[DFT-r2SCAN] ClHf8N32Ti24 (Amm2, no. 38), treated as non-magnetic: crystallographic density Dx = 7.59 g/cm^3, cohesive energy of the solid = 6.69 eV per atom, DOS at the Fermi level = 0.392 per eV per atom
[DFT-r2SCAN] PSe15V16 (Cm, no. 8): crystallographic density Dx = 5.80 g/cm^3, ΔE vs. competing phases = 22 meV atom⁻¹, cohesive energy of the solid = 4.65 eV per atom
[DFT-r2SCAN] magnesium rhodium boride (Mg8Rh4B) (Fd-3m, no. 227): crystallographic density Dx = 4.57 g/cm^3, ΔE vs. competing phases = -20 meV atom⁻¹, cohesive energy of the solid = 3.65 eV per atom, DOS at the Fermi level = 0.41 per eV per atom
[DFT-r2SCAN] silver indium gallium oxide (Ag2InGaO4) (C2/m, no. 12): crystallographic density Dx = 7.23 g/cm^3, ΔE vs. competing phases = 28 meV atom⁻¹, cohesive energy of the solid = 4.10 eV per atom
[DFT-r2SCAN] Nb-Sn compound NbSn (Pnma, no. 62): crystallographic density Dx = 8.11 g/cm^3, ΔE vs. competing phases = 222 meV atom⁻¹, cohesive energy of the solid = 4.76 eV per atom, DOS at the Fermi level = 0.70 per eV per atom
[DFT-r2SCAN] wurtzite AlN (P6_3mc, no. 186), treated as non-magnetic: crystallographic density Dx = 3.27 g/cm^3, cohesive energy of the solid = 5.82 eV per atom [measured: AlN (P63mc): cohesive energy 267 kcal/mol (four-coordinate structure); AlN (hexagonal, P63mc): density 3.25 g/cm³ (293 K)]
[DFT-r2SCAN] ZrSi2O6 (C2/c): crystallographic density Dx = 3.50 g/cm^3, ΔE vs. competing phases = 58 meV atom⁻¹, cohesive energy of the solid = 6.77 eV per atom
[r2SCAN+U] copper tin oxide (Cu23SnO24) (P-1, no. 2): crystallographic density Dx = 6.48 g/cm^3, ΔE vs. competing phases = 53 meV atom⁻¹
[DFT-r2SCAN] Y15WAu16 (Fm-3m), no spin: crystallographic density Dx = 10.72 g/cm^3, cohesive energy of the solid = 4.66 eV per atom, DOS at the Fermi level = 0.59 per eV per atom
[DFT-r2SCAN] Cu2MnGeSe4 (Pmn21): crystallographic density Dx = 5.31 g/cm^3, ΔE vs. competing phases = 12 meV atom⁻¹, cohesive energy of the solid = 3.58 eV per atom [measured: density 5.29 g/cm³ (orthorhombic, calculated from lattice parameters)]
[DFT-r2SCAN] Au-Zn compound Au9Zn4 (I4/m, no. 87): crystallographic density Dx = 15.82 g/cm^3, ΔE vs. competing phases = 11 meV atom⁻¹, cohesive energy of the solid = 2.98 eV per atom, DOS at the Fermi level = 0.27 per eV per atom
[r2SCAN+rVV10] Li-Rh-Zn compound LiRh2Zn3 (Cmmm, no. 65): crystallographic density Dx = 8.56 g/cm^3, ΔE vs. competing phases = 14 meV atom⁻¹, cohesive energy of the solid = 3.49 eV per atom, DOS at the Fermi level = 0.25 per eV per atom
[r2SCANh] GeMo12O48Zn11 (C2, no. 5), treated as non-magnetic: crystallographic density Dx = 5.81 g/cm^3
[DFT-r2SCAN] FHfN27Sc26 (F-43m, no. 216), treated as non-magnetic: crystallographic density Dx = 4.62 g/cm^3, cohesive energy of the solid = 6.53 eV per atom
[DFT-r2SCAN] L12 GeNi3: crystallographic density Dx = 9.38 g/cm^3, ΔE vs. competing phases = -38 meV atom⁻¹, cohesive energy of the solid = 4.69 eV per atom, DOS at the Fermi level = 0.53 per eV per atom
[DFT-r2SCAN] Ag2AlBS4 (I-4, no. 82): crystallographic density Dx = 4.26 g/cm^3, ΔE vs. competing phases = 29 meV atom⁻¹, cohesive energy of the solid = 4.02 eV per atom
[DFT-r2SCAN] Mo2Co3Si (P63/mmc): crystallographic density Dx = 9.22 g/cm^3, ΔE vs. competing phases = 34 meV atom⁻¹, cohesive energy of the solid = 5.20 eV per atom, DOS at the Fermi level = 1.00 per eV per atom
[r2SCAN+rVV10] Hg-Cd compound Hg5Cd2 (C2/m, no. 12): crystallographic density Dx = 12.37 g/cm^3, ΔE vs. competing phases = 6 meV atom⁻¹, cohesive energy of the solid = 0.91 eV per atom, DOS at the Fermi level = 0.31 per eV per atom
[DFT-r2SCAN] fluorite-type H2Ti: crystallographic density Dx = 3.88 g/cm^3, cohesive energy of the solid = 3.66 eV per atom, DOS at the Fermi level = 0.499 per eV per atom [measured: density 3.75 g/cm³ (fcc); H2Ti (phase not stated): cohesive energy 3.59 eV per atom]
[r2SCAN+rVV10] Cd2Ge2SbAs3 (C2): crystallographic density Dx = 5.64 g/cm^3, ΔE vs. competing phases = 27 meV atom⁻¹, cohesive energy of the solid = 2.93 eV per atom
[DFT-r2SCAN] Pd-Cu-In compound Pd2CuIn (I4/mmm, no. 139): crystallographic density Dx = 10.67 g/cm^3, ΔE vs. competing phases = -18 meV atom⁻¹, cohesive energy of the solid = 4.07 eV per atom, DOS at the Fermi level = 0.24 per eV per atom
[r2SCAN+rVV10] Al2Mg2SSe4 (P3m1, no. 156): crystallographic density Dx = 3.69 g/cm^3, ΔE vs. competing phases = 10 meV atom⁻¹, cohesive energy of the solid = 4.04 eV per atom
[DFT-r2SCAN] strontium zirconium oxide (SrZrO3) (Cmcm, no. 63): crystallographic density Dx = 5.41 g/cm^3, ΔE vs. competing phases = 7 meV atom⁻¹, cohesive energy of the solid = 6.77 eV per atom [measured: SrZrO3 (Pnma): density 5.48 g/cm³]
[DFT-r2SCAN] magnesium indium telluride (Mg2In2Te5) (C2, no. 5): crystallographic density Dx = 4.71 g/cm^3, ΔE vs. competing phases = 20 meV atom⁻¹, cohesive energy of the solid = 2.89 eV per atom
[DFT-r2SCAN] tantalum niobium boride (Ta2NbB2) (P4/mbm, no. 127): crystallographic density Dx = 12.59 g/cm^3, ΔE vs. competing phases = 7 meV atom⁻¹, cohesive energy of the solid = 7.63 eV per atom, DOS at the Fermi level = 0.24 per eV per atom
[DFT-HSE06] barium neodymium sulfide (BaNd2S4) (I-42d, no. 122): crystallographic density Dx = 5.35 g/cm^3, ΔE vs. competing phases = 56 meV atom⁻¹ [measured: BaNd2S4 (CaFe2O4 type, Pnma): density 4.83 g/cm³ (X-ray density)]
[r2SCAN+D4] HgAs2 (C2/m): crystallographic density Dx = 7.87 g/cm^3, ΔE vs. competing phases = 5 meV atom⁻¹, DOS at the Fermi level = 0.16 per eV per atom
[DFT-r2SCAN] GePtS (Pca2_1, no. 29): crystallographic density Dx = 9.70 g/cm^3, ΔE vs. competing phases = -213 meV atom⁻¹, cohesive energy of the solid = 4.85 eV per atom
[DFT-r2SCAN] Dy-Cd compound DyCd3 (Cmcm, no. 63): crystallographic density Dx = 8.97 g/cm^3, ΔE vs. competing phases = -22 meV atom⁻¹, DOS at the Fermi level = 0.44 per eV per atom
[DFT-r2SCAN] indium telluride (In2Te) (P-3m1, no. 164): crystallographic density Dx = 6.35 g/cm^3, cohesive energy of the solid = 2.64 eV per atom, DOS at the Fermi level = 0.29 per eV per atom [measured: In2Te (phase not stated): density 6.47 g/cm³]
[r2SCAN+rVV10] manganese rhenium fluoride (MnReF6) (R-3, no. 148): crystallographic density Dx = 5.64 g/cm^3, ΔE vs. competing phases = -54 meV atom⁻¹, cohesive energy of the solid = 4.67 eV per atom
[DFT-r2SCAN] AgMg2InS4 (Cm): crystallographic density Dx = 3.52 g/cm^3, ΔE vs. competing phases = 37 meV atom⁻¹, cohesive energy of the solid = 3.65 eV per atom